First-principles data

Q: What does DFT (PBE) give for K2WO4 [C2/m] (at 3 GPa)?
A: The mean electron mass is 0.60 electron masses.

Q: What does r2SCAN meta-GGA give for CdHgZn2S4 [P3m1]?
A: The mean electron mass is 0.15 electron masses.

Task: estimate the DFT (PBEsol) result for titanium(IV) oxide [No. 181] (-2% (0001) biaxial strain).
Answer: mean electron mass 1.16 electron masses
Experimentally, unstrained TiO2 (anatase, I41/amd) has an electron mass of 1 m_e (single crystal).

Task: estimate the DFT (PBEsol) result for gallium aluminum arsenide (GaAl₄As₅) [No. 160].
Answer: mean electron mass 0.09 electron masses

Q: What does DFT-LDA give for Li2GaInO4 [C2/m]?
A: The mean electron mass is 0.36 electron masses.

Task: estimate the DFT (PBEsol) result for silver copper oxide (AgCu₇O₄) [No. 12] (+4.5% biaxial (001) strain at constant perpendicular cell length).
Answer: mean electron mass 1.31 electron masses

Q: What does r2SCAN meta-GGA give for HfPtSn [F-43m] (on the lattice of TiPtSn)?
A: The mean electron mass is 0.74 electron masses.

Q: What does WC give for tin hafnium oxide (SnHfO₄) [No. 113]?
A: The mean electron mass is 0.37 electron masses.

Q: What does r2SCAN meta-GGA give for La2ScGaO6 [P4/mmm]?
A: The mean electron mass is 0.62 electron masses.

Task: estimate the DFT (PBE) result for sillimanite (Al₂SiO₅).
Answer: mean electron mass 0.42 electron masses

Q: What does DFT-LDA give for Ga₄P₂AsSb [No. 25]?
A: The mean electron mass is 0.05 electron masses.

Q: What does DFT (PBE) give for TiSiN₂O [No. 4] (remark: doubtful)?
A: The mean electron mass is 3.80 electron masses.